[r²SCAN, for the best-conducting or the mean polarisation] PtCd3 [P4/mmm]: energy of the lowest plasmon for the best-conducting or the mean polarisation = 8.65 eV
[r²SCAN+rVV10, for the best-conducting or the mean polarisation] NbPb4Se2 [P3m1], wavelength: 633, thickness: 10: energy of the lowest plasmon for the best-conducting or the mean polarisation = 8.94 eV
[r²SCAN, for the best-conducting or the mean polarisation] Sr2CaPd2 [R-3]: energy of the lowest plasmon for the best-conducting or the mean polarisation = 6.41 eV
[r²SCAN, for the best-conducting or the mean polarisation] AuIrSc₂ [Fm3̄m] (remark: above a zero of ε1 at 2.39 eV that is too damped to count): energy of the lowest plasmon for the best-conducting or the mean polarisation = 12.35 eV
[r²SCAN+rVV10, for the best-conducting or the mean polarisation] CuSe [Pmmn]: energy of the lowest plasmon for the best-conducting or the mean polarisation = 2.73 eV
[r²SCAN+rVV10, for the best-conducting or the mean polarisation] Pt2Zn2SnSb [P-4m2]: energy of the lowest plasmon for the best-conducting or the mean polarisation = 15.18 eV
[r²SCAN, for the best-conducting or the mean polarisation] NiAs-type BiPt [P6₃/mmc]: energy of the lowest plasmon for the best-conducting or the mean polarisation = 13.27 eV
[PBEsol, for the best-conducting or the mean polarisation] TlPd [P6/mmm], wavelength: 633, thickness: 10: energy of the lowest plasmon for the best-conducting or the mean polarisation = 10.36 eV